Calculated properties

[r²SCAN on r²SCAN+rVV10 geometries] Si40O70 model of amorphous SiOₓ with x = 1.75, reaction Si-Si + H2O → Si-OH + H-Si of one molecule with one Si-Si bond, at one 2.32 Å bond picked for a low transition state and as typical, with the attacked Si bonded to 3 O and 1 Si, and the leaving Si to 3 O and 1 Si at angles of 103°, 111° and 119° to the bond (remark: the same calculation in r2SCAN+rVV10 missed its lab check on reaction energies; the glass is a bond-switching model; other bonds change too): overall reaction energy from the free gas molecule and guest-free glass to the product (negative if downhill) = -0.28 eV
[optB88-vdW//r²SCAN+rVV10] clean Cu(111) surface, reaction RuCp2 → C10H9Ru* + H* (by C-H scission; RuCp2 = bis(cyclopentadienyl)ruthenium) at a full inhibitor layer of aniline (bound by aniline → C6H6N* + ½ H2; 5.4 per nm²), lateral cell area: 1.48 nm² (remark: not checked against measurements; a surface atom is drawn up, over an unknown barrier; from a constrained structure, not a true saddle): E_TS relative to the separated reactants = 2.62 eV, barrier height measured from the adsorbed state = 3.19 eV, change in transition-state energy due to the inhibitor (inhibited − uninhibited, most favorable site on each) = 2.21 eV
[CCSD(T)//ωB97X-D3(BJ)] gas-phase dissociative electron attachment e⁻ + AgCp → Ag + Cp⁻ (remark: not checked against measurements): 0 K thermochemical threshold energy = -0.24 eV
[r²SCAN+rVV10//rev-vdW-DF2] reaction RhH(PF3)3* → RhH(PF3)2* + PF3* on Si-terminated MnP-type RhSi(011) (axes b < a < c) (remark: the same calculation in rev-vdW-DF2 missed its lab check): E_a from the adsorbed reactant = 0.37 eV
[ωB97M(2) with measured sublimation enthalpies] reaction IrH(PF3)4(g) + 23/2 H2O(g) → Ir(s) + 23/4 O2(g) + 4 PH3(g) + 12 HF(g) (remark: the same calculation in ωB97M-V missed its lab check): ΔH_rxn(298 K) = 37.03 eV
[ωB97M-V/C-PCM//B3LYP-D4] Ge-Sn bond breaking by H2O in the water-solvated Ge(OH)3-SnH3 cluster model of GeSn, associative route in pure H₂O, 3 explicit waters in addition to the reactants (remark: this method missed its lab check; in ωB97M-V/SMD it lies below a neighboring minimum, so is no barrier from that side): Gibbs free energy of the first transition state (Ge-O bond formation and 2 H transfers) relative to the separated reactants at 25 °C = 86.7 kJ/mol
[r²SCAN+rVV10 on rescaled rev-vdW-DF2 geometries] Mg_W in W(100) (site depth 4.6 Å) (remark: the same calculation in rev-vdW-DF2 missed its lab check on pure metals): formation energy of substitutional Mg on the W site (referenced to the elemental solids) = 1.77 eV
[RPBE//rev-vdW-DF2] HfCl4 (No. 13) (remark: not checked against measurements; has imaginary modes): formation energy per atom = -1.77 eV atom⁻¹; vs measured: formation enthalpy -237 kcal/mol (298 K)